Calculated properties

Within r2SCAN+rVV10, a gain peak (mostly the O-H stretch of OH bonded to Hf and Si) in the infrared difference spectrum (after less before, reacting groups only, field normal to the surface, 20 cm-1 line width) of the step O-HfCl2(OH)* + H2O → O-HfCl(OH)2* + HCl (earlier: HfCl4 binds at O-H and loses Cl as HCl, then H2O replaces the grafted group's Cl with OH, releasing HCl) on SiO2(101) (α-cristobalite, 4.9 single silanols/nm²) (computational cell 1.6 nm² in area) (remark: such values missed their lab check in r2SCAN+rVV10; the product may have lower forms) is found to have a harmonic frequency ω of 3714 cm-1.